Formula & Symmetry & System & Method & Volume [Å³ per atom] \\
\hline
LaAlRu & #74 & +1.5% (001) biaxial strain & DFT (PBE) & 21 \\
TiWCN & R3m & - & DFT (PBE) & 10 \\